First-principles data

Calculations on the second transition state in the aqueous cleavage of the Nb-N bond of NbO(OH)2-NHNbO(OH)2 (a cluster model of the oxidised surface of a nitride of Nb) by H3PO4 (3 further explicit waters, etchant at 1 mol/L, a path on which the metal first binds the new group; at this point: H transfer) with ωB97M-V/SMD//B3LYP-D4 yield a bond order (Wiberg) of the Nb–N linkage to the departing fragment of 0.41.
Calculations on an H atom (neighbours Ga at 1.54 Å (which has 3 O), In at 2.02 Å (6 O); nearest O at 2.27 and 2.38 Å) at an O vacancy with one H 3.2 Å away (charge -1; as H on metal; the missing O was bonded to 1 In and 2 Ga; the metals nearest to the vacant site are In at 1.7 Å, Ga at 1.7 Å, Ga at 2.2 Å, Ga at 2.6 Å and Ga at 3.5 Å) in amorphous In-Ga-O with In:Ga = 1:1 with HSE06 on r2SCAN geometries (remark: such values missed their lab check, which had only other elements; a learned potential made the glass; metals trap two of the electrons, and in HSE06 such forms are almost never as stable as charge +1; includes a lasting rearrangement of the glass) yield a ²H quadrupole coupling C_Q (eQV_zz/h) of 0.094 MHz and a quadrupolar asymmetry parameter ηQ of 0.21.
With r2SCAN-D4//ωB97X-D3(BJ), we obtain for the gas-phase dissociative ionization e⁻ + BMe2(dmp) → BMe2 + dmp⁺ (rearranged) + 2 e⁻ (dmp: 3-dimethylaminopropyl) (remark: not checked against measurements) a minimum energy thermochemically required for the reaction at 0 K of 9.61 eV.
With harmonic transition-state theory on RPBE//rev-vdW-DF2, we obtain for the reaction Ni(tmeda)Cl2* → Ni(CH3N(CH2)CH2CH2N(CH3)CH3)Cl2* + H* on Al/Ni-terminated NiAl(110) precovered with 21.9 Ni per nm² (1.64 nm² cell, tmeda: tetramethylethylenediamine) (remark: may include the slab's own magnetism; the program warned about an electronic state; an adsorbed state may be short-lived; may be too fast, as any rise to the separated fragments isn't counted; may be bound too weakly, as this method favours another spin) a base-10 logarithm of the forward reaction rate constant in s⁻¹ at 200 °C of 4.1, a base-10 logarithm of the forward reaction rate constant in s⁻¹ at 300 °C of 5.5 and a base-10 logarithm of the forward reaction rate constant in s⁻¹ at 400 °C of 6.6.
Calculations on cubic BN (F-43m) with S on 6.25% of the N sites (5.3×10²¹ cm⁻³) (periodic array of neutral dopants, at the undoped r2SCAN lattice, no spin-orbit coupling) with TASK on r2SCAN geometries (remark: not checked against measurements; the Fermi level is uncertain) yield a height of the Fermi level above the conduction band bottom of 1.097 eV.
Calculations on Hf on In's site next to a vacancy of In in bixbyite In2O3 (Ia-3) (charge -1, spin 1/2, on the In site with 6 O at a mean 2.18 Å and the In site with 6 O at a mean 2.19 Å, about C1 symmetry, nucleus: O with 3 In at 2.16 to 2.30 Å, with the most spin) with HSE06 (remark: this charge is never the stable one) yield an oxygen-17 hyperfine interaction tensor eigenvalue closest to zero of 84.0 MHz, a ¹⁷O principal hyperfine coupling constant (middle by magnitude) of 84.6 MHz, a ¹⁷O A-tensor eigenvalue of largest magnitude of -302 MHz and a core-polarization contribution to the ¹⁷O isotropic hyperfine coupling constant of 111 MHz.
Calculations on an O atom (bonded to 4 In; 3.26 Å from the defect) at an O vacancy with one H 2.9 Å away (charge -1; as H on metal; the missing O was bonded to 2 In, 1 Ga and 1 Zn; the metals nearest to the vacant site are Ga at 1.4 Å, In at 2.0 Å, In at 2.2 Å, Zn at 2.4 Å and Ga at 3.2 Å) in amorphous indium gallium zinc oxide with an atomic ratio of In:Ga:Zn = 3:1:1 with r2SCAN (remark: not checked against measurements; a learned potential made the glass; the structure isn't a minimum in HSE06; it may ionize in a larger cell; metals trap two of the electrons, and in HSE06 such forms are almost never as stable as charge +1; without the cell's charged background, about 0.2 eV higher per unit of positive charge; with the core hole its sign may differ) yield an initial-state ΔBE(O 1s) vs. the O mean in the defect-free film of 0.42 eV and an initial-state oxygen 1s core-electron binding energy minus that of the same atom without the defect of 0.02 eV.
Calculations on Cr incorporated on the C sublattice in 4H-SiC (P6_3mc) (4H structure, k-site C replaced by Cr, charge-neutral, spin state 2S = 2, relaxed to an off-site interstitial-plus-vacancy-type configuration) with PBEsol (remark: from a small supercell, whose images affect the defect strongly) yield a Cr–Si distance (4th nearest Si among the neighbors of Cr and of its original site) of 2.73 Å and a stretching constant k(Cr–Si) for the 4th nearest Si among atoms neighboring Cr or its starting site of -1.0 eV/Å².
Calculations on C diffusion along the coincidence interface of Ir(111) with Ta-terminated WC-type TaN(0001) (matched at 16:13 surface cells, rotated by 13.9°, TaN strained by 2.7% and 2.7%) with PBEsol (remark: the same calculation in r2SCAN missed its lab check; an idealized interface) yield an energy penalty for substitutional occupancy by C relative to its most stable state there of 1.97 eV and a relative energy of interstitial C, referenced to the most stable C state there of 0.00 eV.
Calculations on an N atom (bonded to 3 Si at 1.76 to 1.86 Å; 5.2 Å from the defect's centre; 0.1 Å into the amorphous Si3N4 from the interface) at interstitial H (charge +1; 0.4 Å into the Si from the interface) in a stack of Si3N4/Si(001) interface with HSE06 ΔSCF (remark: atoms' shifts narrowly missed their lab check; one small model of the interface) yield a N 1s BE shift vs. the same atom without the defect of 0.25 eV.
With r2SCAN+rVV10, we obtain for a surface Ti atom (bonded to 5 N, and to N of the adsorbate; 0.1 Å below the adsorbate-free surface's top heavy atom) beside the adsorbed product of the step SiH2(NHtBu)2 → SiH2(NHtBu)* + NHtBu* on bare (100) face of TiN (0.86 nm⁻² coverage) (remark: the program warned about the relaxation's electronic state; the product may have lower forms) a shortest Ti–N bond length of 2.00 Å, a longest Ti–N bond length of 2.30 Å and a bond length between surface Ti and adsorbate N of 2.39 Å.
Calculations on heavily Be-doped 4H-SiC (P6_3mc) with 2.78% substitution on the C sublattice (1.3×10²¹ cm⁻³) (periodic supercell, dopant charge state q = 0, k site next to 4 Si, undoped r2SCAN cell parameters, site point group 3m, SOC not included) with HSE06 on r2SCAN geometries (remark: not checked against measurements; another form is close in energy, and other methods may prefer it) yield a doping-induced conduction band edge shift (aligned at the host cores) of 0.141 eV, a fraction of spectral weight preserved at the conduction band edge of 95 %, a Be share of the CB edge of 1.0 % and an Ec(minority spin) − Ec(majority spin) of 0.039 eV.
Calculations on interstitial H near the interface of SiO2 on Si0.75Ge0.25(110) strained to Si (0.4 Å into the amorphous SiO2 from interface 1, bonded to 1 Si at charge +1, bonded to 1 Si at charge -1) with r2SCAN (remark: one site in one model; one charge is only metastable; its rebonding leaves an atom further out short of a bond; the same calculation in HSE06 missed its lab check) yield a 0/-1 trap level above the Si0.75Ge0.25 valence band edge of -0.21 eV.
Calculations on one impact of a neutral 25 eV Ar atom on hydroxylated monoclinic HfO2(-111) with 2.3 terminal OH and 2.3 bridging OH per nm², after 4.6 exchanges per nm² of OH for F (normal incidence, b = 1.81 Å and 0.91 Å to O atoms at 0.2 Å and 1.0 Å below the top respectively, Ts = 0 K, depth counted from the highest atom of the host, positive below) with r2SCAN molecular dynamics (remark: one trajectory, not a mean) yield a projectile depth after 1.2 fs of -3.47 Å, a projectile depth after 7.1 fs of -2.82 Å, a projectile depth after 13 fs of -2.17 Å, a projectile depth after 18.9 fs of -1.53 Å, a projectile depth after 24.9 fs of -0.90 Å and a projectile depth after 32.8 fs of -0.27 Å.
Calculations on an intermediate species in the vapor-phase ligand exchange of WH(O)2Cl with BH3 producing WH2(O)2 and BH2Cl (singlet, with both the reactant and the product bonds) with PW6B95-D3(BJ)//ωB97X-D3(BJ) (remark: not checked against measurements) yield an enthalpy minus the summed enthalpies of the isolated reactants, all at 298 K of -82.4 kJ/mol.
With HSE06 ΔSCF on r2SCAN+rVV10 geometries, we obtain for a surface Ga atom (bonded to 3 As, and to O of the adsorbate; 0.6 Å below the adsorbate-free surface's top heavy atom) beside intact adsorbed acetic acid on bare (110) face of In0.5Ga0.5As (0.69 nm⁻² coverage) (remark: its lab check passed, but had no case like this; the alloy is an ordered stand-in; its calibration, in a metal, may not carry over) a Ga 2p3/2 core ionization energy (relative to the vacuum level of the surface with no adsorbate, calibrated using one experimental peak) of 1121.97 eV.
Calculations on the reaction SiH3CH3* → SiH2CH3* + H* on Si-terminated PtSi(011) (axes b < a < c) precovered with 3.8 CH2CHCH2 per nm² (supercell area of 1.58 nm²) with r2SCAN+rVV10//rev-vdW-DF2 (remark: not checked against measurements) yield a ΔrE for separately adsorbed species of -0.45 eV.
With r2SCAN-D4//ωB97X-D3(BJ), we obtain for the gas-phase ion-pair formation e⁻ + LaCl2(NEt2) → LaCl(NEt2)⁺ (rearranged) + Cl⁻ + e⁻ (remark: not checked against measurements) a minimum energy thermochemically required for the reaction at 0 K of 6.74 eV.
With binary-encounter-Bethe (BEB) theory on G0W0 levels//ωB97X-D3(BJ), we obtain for gaseous POBr2 (name: dibromooxophosphorus) (remark: not checked against measurements) a total electron impact ionisation cross-section at 10 eV of 0.00991 Å², a total electron impact ionisation cross-section at 12 eV of 0.298 Å², a total electron impact ionisation cross-section at 15 eV of 1.96 Å², a total electron impact ionisation cross-section at 20 eV of 4.98 Å², a total electron impact ionisation cross-section at 30 eV of 8.95 Å² and a total electron impact ionisation cross-section at 50 eV of 12.0 Å².
Calculations on the Ca–In complex (Ca_Ga–In_Ga) in wurtzite GaN (P6_3mc) (charge +1, spin 1, about Cs symmetry, nucleus: Ga with 4 N at 1.93 to 1.96 Å, 1.96 Å from the atom with the most spin, mean of 2 alike) with PBEsol on HSE06 geometries yield a nuclear quadrupole coupling constant (NQCC) of gallium-69 of 13.4 MHz and an atomic spin population (Voronoi partitioning) of -0.002 electrons.
Calculations on one O atom on free-standing graphene with a divacancy whose 4 rim atoms each carry one H with RPBE-D3(0) on r2SCAN+rVV10 geometries (remark: r2SCAN+rVV10 missed the one such barrier measured; a trap on the path costs more to leave; only between two bound sites, not for getting free; partly strain, at r2SCAN+rVV10's lattice constant) yield an activation barrier for migration from the landing site through the 2D layer of 0.85 eV.
With LAK on r2SCAN geometries, we obtain for a Zn atom (bonded to 4 O; 2.47 Å from the defect) at interstitial H (charge -1; as H on metal; nearest metals Zn at 1.6 Å, In at 1.9 Å, Zn at 2.5 Å, Ga at 3.5 Å and Ga at 3.5 Å) in am-InGaZnO4 (remark: such values missed their lab check; a learned potential made the glass; usually not the lowest form at this charge) a ⁶⁷Zn quadrupole coupling C_Q (eQV_zz/h) of 22.1 MHz.
With B3LYP-D4/C-PCM, we obtain for the first transition state in the aqueous cleavage of the Ge-Si bond of GeF3-SiH3 (a cluster model of SiGe) by water (3 further explicit waters, in pure water, associative path; at this point: Ge-O forms and 2 H transfers) a length of the Ge–Si bond to the leaving group of 2.403 Å, an absolute value of the imaginary frequency of 108 cm⁻¹, an interatomic distance r(Ge-O) for the developing bond of 2.553 Å and a ∠(incoming group···central atom–leaving group) of 177 degrees.
With RPBE//rev-vdW-DF2, we obtain for SiHCl3* → SiHCl2* + Cl* on Ru/Si-terminated CsCl-type RuSi(110) with 7.2 Cl/nm² preadsorbed (supercell area of 0.97 nm²) (remark: the layer rearranges into a higher form than its reference, and a lower one may exist; an adsorbed state may be short-lived; the surface itself rearranges; DFT didn't follow the whole path) a reverse activation energy relative to the separately adsorbed products of 1.10 eV.
Calculations on the reaction Ti(N(CH3)2)4* → Ti(N(CH3)2)3* + N(CH3)2* on Si-terminated C54-TiSi2(111) precovered with 7.7 CH3 per nm² (1.82 nm² cell) with rev-vdW-DF2 (remark: this method missed its lab check on clean surfaces' barriers; the barrier may be too high, as the path starts above the reactants' lowest state; the surface itself rearranges; the layer rearranges into a higher form than its reference, and a lower one may exist) yield an ETS relative to the gas-phase reactant of 1.75 eV.
Calculations on a V_O–H complex near the SiO2/polar GaN interface (SiO2/GaN interface #2 (N-polar, (000-1)), 1.4 Å on the amorphous SiO2 side) with HSE06 (remark: one site in one model) yield a total spin magnetic moment (q = 0) of 1 Bohr magnetons, a distance from the H atom to its nearest bonded neighbor, Si, in the 0 charge state of 1.451 Å, an intrinsic atomic orbital (IAO) partial charge of H in charge state 0 of -0.17 e and a highest Hirshfeld atomic spin density, on Si, q = 0 of 0.47 Bohr magnetons.
Calculations on Si on Ga's site next to Zn on Ga's site in zinc-blende GaP (F-43m) (charge 0, Cs symmetry, local vibrational mode: the 3rd highest of 3) with HSE06 at r2SCAN's lattice yield a harmonic frequency calculated in the 64-atom host supercell with one k-point of 460 cm⁻¹.
With r2SCAN on HSE06 geometries, we obtain for interstitial Pt in ZB GaAs (charge +1, spin 1/2, about C1 symmetry, nucleus: As with 1 Pt at 2.36 Å and 3 Ga at 2.44 to 2.75 Å, with the most spin) an eQV_zz/h at the ⁷⁵As nucleus of 68.8 MHz and an atomic spin population (Voronoi partitioning) of 0.384 electrons.
Calculations on a Zn atom (bonded to 4 O; 3.51 Å from the defect) at an O vacancy (charge 0; the missing O was bonded to 2 In and 2 Zn; nearest metals Zn at 2.1 Å, Zn at 2.2 Å, In at 2.3 Å, In at 2.6 Å and Zn at 3.3 Å) in amorphous In-Zn oxide (In:Zn = 1:2) with r2SCAN (remark: not checked against measurements; a learned potential made the glass; with the core hole its sign may differ) yield an initial-state ΔBE(Zn 1s) vs. the Zn mean in the defect-free film of -0.11 eV and an initial-state zinc 1s core-electron binding energy minus that of the same atom without the defect of -0.01 eV.
Calculations on the gas-phase dissociation LaCl2(OtBu)⁺ → LaCl(OtBu)⁺ + Cl with ωB97M-V//ωB97X-D3(BJ) (remark: not checked against measurements) yield an energy of dissociation at 0 K of 1.50 eV.
Calculations on an O atom (bonded to 3 In and 1 Zn; 2.77 Å from the defect) at an O vacancy (charge +2; the missing O was bonded to 4 In; nearest metals In at 2.3 Å, In at 2.4 Å, In at 2.5 Å, In at 2.6 Å and Ga at 3.5 Å) in amorphous In-Ga-Zn oxide (In:Ga:Zn = 3:1:2) with HSE06 on r2SCAN geometries (remark: such values missed their lab check; a learned potential made the glass) yield an oxygen-17 quadrupolar coupling C_Q of 3.88 MHz.
Calculations on the Nb–Si complex (Nb_Zr–Si_Zr) in m-ZrO2 (charge -1, spin 1, about C1 symmetry, nucleus: Si with 4 O at 1.65 to 1.69 Å, part of the defect, 3.6 Å from the atom with the most spin) with DD-PBE0 on HSE06 geometries (remark: the isotropic part lacks core polarization) yield a ²⁹Si isotropic hf coupling (Axx + Ayy + Azz)/3 of -9.71 MHz and a ²⁹Si dipolar hyperfine coupling T (A∥ = a_iso + 2T) of -0.54 MHz.